Task: estimate the r2SCAN meta-GGA result for Y₆In₂CO in Fm3̄m, no. 225.
Answer: absorption of a small sphere in water (400 to 700 nm) 15 μm²/μm³ and absorption of a small sphere in water (700 to 1350 nm) 3.5 μm²/μm³

Task: estimate the r2SCAN meta-GGA result for Co₅Pt₄ in I4/mmm, no. 139.
Answer: permittivity at 633 nm (ε1) -15 and permittivity at 633 nm (ε2) 27

Q: What does r2SCAN+rVV10 give for C13H11NSSe in P-1?
A: The electron density of states mass is 11 m_e, the effective density of conduction states at 300 K is 9.1e+20 per cm³, the distance to the next conduction band is 0.06 eV, the hole mass is 4.5 m_e, the hole density of states mass is 4.2 m_e and the effective density of valence states at 300 K is 2.1e+20 per cm³.

Q: What does r2SCAN+rVV10 shifted to the HSE06 gap give for Zn2InF8 in P-1?
A: The calculated onset above band gap is 0.01 eV, the onset of direct absorption at 10 per μm is 0.76 eV, the direct absorption at 589 nm is 17 per μm and the efficiency of an ideal solar cell 0.5 μm thick by direct absorption is 23.8 %.

Task: estimate the r2SCAN meta-GGA result for La₄Ni₂Ga₅ in P2/m, no. 10.
Answer: plasma frequency 2.39 eV, rms Fermi velocity 2.40 ×10⁵ m/s, resistivity times mean free path 23.3 ×10⁻¹⁶ Ω m², lowest plasma frequency 2.22 eV, highest plasma frequency 2.51 eV and resistivity times mean free path along best axis 21.9 ×10⁻¹⁶ Ω m²

Q: What does r2SCAN meta-GGA give for Pt₃Si₂ in Cmcm, no. 63?
A: The mean Bader basin volume (Pt) is 18.4 Å³ and the mean Bader basin volume (Si) is 9.8 Å³.

Q: What does r2SCAN meta-GGA give for ordered In₀.₅Ga₀.₅F₂ in C2/c, no. 15?
A: The formation energy is -2.53 eV per atom.

Q: What does r2SCAN+U give for RbAlCrF6 in Imma?
A: The electron density of states mass is 2.8 m_e, the effective density of conduction states at 300 K is 1.2e+20 per cm³, the distance to the next conduction band of its spin is 0.46 eV, the distance to the conduction bottom of the other spin is 1.04 eV, the hole density of states mass is 21 m_e and the effective density of valence states at 300 K is 2.3e+21 per cm³.